Ag3In (space group Pm-3m), lattice fixed to that of Cd3In | PET-OMat-S (machine-learned potential) | lowest zone-center optical phonon frequency (negative if imaginary) 13.67 cm-1
GaAlSbAs (space group R3m) | DFT (PBEsol) | lowest zone-center optical phonon frequency (negative if imaginary) 53.22 cm-1
YAlO3 (yttrium orthoaluminate) (space group R-3c) | PET-MAD-S 1.6 (machine-learned potential) | lowest zone-center optical phonon frequency (negative if imaginary) 60.97 cm-1
AlB2-type yttrium diboride, under biaxial strain of +2.4% in the (0001) plane, other dimensions fixed | DFT (PBE) | lowest zone-center optical phonon frequency (negative if imaginary) 329.7 cm-1
Fe2BiAsO6 (space group R3) | PET-OMat-S (machine-learned potential) | lowest zone-center optical phonon frequency (negative if imaginary) 66.73 cm-1
ZnTe (space group F-43m), +3% uniaxial strain along [110], other dimensions held | DFT (PBE) | lowest zone-center optical phonon frequency (negative if imaginary) 155.8 cm-1
Ca2PbSnO6 (space group C2/m) | MACE-MPA-0 (machine-learned potential) | lowest zone-center optical phonon frequency (negative if imaginary) -59.93 cm-1
Pb2SSe (space group R-3m), under biaxial strain of +4.5% in the (0001) plane, other dimensions fixed | PET-MAD-S 1.6 (machine-learned potential) | lowest zone-center optical phonon frequency (negative if imaginary) -58.67 cm-1
Cd3HgS2Se2 (space group Pmm2) | Stillinger-Weber (force field) | lowest zone-center optical phonon frequency (negative if imaginary) 64.38 cm-1
KZn4AsO3 (space group P-6m2) | MACE-MPA-0 (machine-learned potential) | lowest zone-center optical phonon frequency (negative if imaginary) -34.25 cm-1
wurtzite magnesium oxide (space group P63mc), +1.6% strain along [11-20], no Poisson relaxation | DFT (PBEsol) | lowest zone-center optical phonon frequency (negative if imaginary) 193.0 cm-1 | average high-frequency dielectric constant 3.026 [observed: unstrained MgO (NaCl type, Fm-3m): electronic permittivity = 3]
Fe3Co5 (space group Pmm2) | PET-OMat-S (machine-learned potential) | lowest zone-center optical phonon frequency (negative if imaginary) 142.6 cm-1
GeSi5 (space group Imm2), 8 GPa | DFT (PBEsol) | lowest zone-center optical phonon frequency (negative if imaginary) 98.41 cm-1
SnSe (tin selenide) (space group P4/nmm) | rev-vdW-DF2 (remark: doubtful) | lowest zone-center optical phonon frequency (negative if imaginary) 51.39 cm-1
InGaSSe (space group Pm) | SevenNet-l3i5+D3(BJ) (machine-learned potential) | lowest zone-center optical phonon frequency (negative if imaginary) 15.72 cm-1
1T-niobium diselenide (space group P-3m1) | GFN1-xTB (tight binding) | lowest zone-center optical phonon frequency (negative if imaginary) 102.7 cm-1
La2ScAlO6 (space group P4/mmm) | DFT (PBEsol) | lowest zone-center optical phonon frequency (negative if imaginary) -193.7 cm-1
LiAg2Ge (space group Fm-3m) | r2SCAN meta-GGA | lowest zone-center optical phonon frequency (negative if imaginary) 91.17 cm-1
rock salt indium monotelluride, uniaxial [001] strain of -3% | DFT (PBEsol) | lowest zone-center optical phonon frequency (negative if imaginary) 77.51 cm-1
SnGe4S5 (space group R3m) | PET-OMat-S (machine-learned potential) | lowest zone-center optical phonon frequency (negative if imaginary) 41.82 cm-1
HfNbN2 (space group Pmmn) | MACE-MPA-0 (machine-learned potential) | lowest zone-center optical phonon frequency (negative if imaginary) 125.3 cm-1
WMo (space group Cmme), at 12 GPa | PET-OMat-S (machine-learned potential) | lowest zone-center optical phonon frequency (negative if imaginary) 106.8 cm-1
HgZn2O3 (space group P3m1) | MACE-MPA-0 (machine-learned potential) | lowest zone-center optical phonon frequency (negative if imaginary) 24.94 cm-1
NiZnSe2 (space group R-3m) | DFT (PBEsol) | lowest zone-center optical phonon frequency (negative if imaginary) 96.19 cm-1